Computed values

Hf6O (space group R-3, no. 148) / DFT (r2SCAN) / enthalpy of formation: -0.87 eV per atom
NiTeSe (space group Pnma, no. 62) / DFT (PBEsol) / enthalpy of formation: -0.30 eV per atom
TiTlS2 (space group P63/mmc, no. 194) / DFT (r2SCAN) / enthalpy of formation: -1.19 eV per atom
CoKO2 (space group P21/c, no. 14) / r²SCAN+U+rVV10 / enthalpy of formation: -1.36 eV per atom
delafossite ScCuO2 (space group R-3m, no. 166) / r²SCAN+U / enthalpy of formation: -2.68 eV per atom
LiMg6B2 (space group P-6m2) / DFT (PBEsol) / enthalpy of formation: -0.04 eV per atom
Al2HgSiAs4 (space group I-42m, no. 121) / hybrid DFT (HSE06) / enthalpy of formation: -0.34 eV per atom
V3Zn2Pb2NaO12 (space group I41/acd, no. 142) / r²SCAN+U / enthalpy of formation: -2.10 eV per atom
chalcopyrite CdGeAs2 / r²SCAN+rVV10 / enthalpy of formation: -0.13 eV per atom; vs experimental value: formation enthalpy = -64.8 kJ/mol
MnNi2S3 (space group P63/mmc, no. 194) / DFT (r2SCAN) / enthalpy of formation: -0.69 eV per atom
ordered Sc0.125Ga0.875N (space group Cm, no. 8) / DFT (r2SCAN) / enthalpy of formation: -0.77 eV per atom
GaS (space group R3m, no. 160) / DFT (r2SCAN) / enthalpy of formation: -0.78 eV per atom; vs experimental value: GaS (P63/mmc): formation enthalpy = -50 kcal/mol (298 K)
Nb2Zr3Ge3 (space group P63/mcm, no. 193) / DFT (r2SCAN) / enthalpy of formation: -0.80 eV per atom
VF2 (space group Pmn21) / r²SCAN+U / enthalpy of formation: -2.97 eV per atom
Lu3SiSe2 (space group Immm, no. 71) / DFT (r2SCAN) / enthalpy of formation: -1.59 eV per atom
Sc2Ge2O7 (space group P43212, no. 96) / r²SCAN+rVV10 / enthalpy of formation: -2.81 eV per atom
NS2AsF6 (space group C2/m, no. 12) / rev-vdW-DF2 / enthalpy of formation: -1.46 eV per atom; vs experimental value: NS2AsF6 (phase not stated): formation enthalpy = -1413.8 kJ/mol (298 K, fluorine reaction calorimetry)
NiWO9P2 (space group Pnma, no. 62) / r²SCAN+U / enthalpy of formation: -2.16 eV per atom
ZnCuLuAs2 (space group Pnma, no. 62) / DFT (r2SCAN) / enthalpy of formation: -0.58 eV per atom
MgSn2Sb3 (space group Immm) / DFT (r2SCAN) / enthalpy of formation: -0.04 eV per atom
ordered Mg0.375Cd0.625Se2 (space group R-3, no. 148) / r²SCAN+rVV10 / enthalpy of formation: -0.67 eV per atom
BaNb7O9 (space group P4/mmm) / DFT (r2SCAN) / enthalpy of formation: -2.52 eV per atom
Ta2Sn2O9 (space group P2/m, no. 10) / DFT (r2SCAN) / enthalpy of formation: -2.46 eV per atom
PtSiS (space group Pca21) / r²SCAN+rVV10 / enthalpy of formation: -0.84 eV per atom